Relaxed structures from a DFT study of these cases:
- the reaction Mg* + 2 F* → Mg vacancy + MgF2(g) at a top Mg atom (originally bonded to 5 F) on MgF2(110)
- the reaction Mg* + 2 F* + 2 N2H4(g) → Mg vacancy + MgF2(N2H4)2(g) at a top Mg atom (originally bonded to 5 F) on MgF2(110)
- the vacancy left by removing a top Mg atom (originally bonded to 5 F) and 2 F on MgF2(110)
- the etch reaction MgF2(s) + 2 N2H4(g) → MgF2(N2H4)2(g) of bulk MgF2 (P42/mnm)
- a top Mg atom (originally bonded to 5 F) carrying 1 N2H4 on MgF2(110)

They can include metastable forms and reference structures, such as a clean host or a free molecule. Learned potentials proposed many of the starting structures, and made any amorphous part.

A molecule (2 F, 8 H, 1 Mg and 4 N atoms), relaxed in r2SCAN+rVV10:
15
pbc="F F F"
Mg -0.671 -0.792 0.967
F -2.026 0.203 1.62
F 0.182 -2.379 1.039
N 0.745 0.84 1.003
N -0.077 1.911 0.489
H 1.179 1.076 1.891
H 1.478 0.654 0.326
H -0.976 1.807 0.961
H 0.324 2.811 0.73
N -0.615 -0.688 -1.189
N 0.735 -1.133 -1.439
H -0.684 0.284 -1.474
H -1.303 -1.225 -1.711
H 0.875 -1.928 -0.813
H 0.834 -1.442 -2.399

A molecule (2 F, 8 H, 1 Mg and 4 N atoms), relaxed in r2SCAN+rVV10:
15
pbc="F F F"
Mg -0.005 -0.871 1.117
F -0.603 -1.134 2.772
F 1.107 -1.549 -0.17
N 1.037 1.039 1.051
N 1.237 1.248 -0.364
H 1.917 0.987 1.56
H 0.529 1.834 1.42
H 1.496 0.327 -0.722
H 2.012 1.885 -0.519
N -1.501 -0.319 -0.343
N -1.426 -1.301 -1.399
H -1.241 0.61 -0.675
H -2.462 -0.284 -0.024
H -1.645 -0.867 -2.289
H -0.453 -1.605 -1.416
